Calculated properties

Formula  Symmetry  Theory  Remark  Result
tetragonal Ga2InP3  I-4m2  SevenNet-0 (machine-learned potential)  -  volume 22.5 Å3/atom
trigonal AlGaNSb  P3m1  PW91  doubtful  electronic density of states near the Fermi level (within about 0.2 eV) 0.287 states/eV per atom; average electron speed at the Fermi level 7.727 10⁵ m/s
HfCrN2  P-3m1  WC  -  magnetic moment 0.59 μB per atom
rhombohedral Al5NiPt  R3m  AM05  -  electronic density of states near the Fermi level (within about 0.2 eV) 0.397 states/eV per atom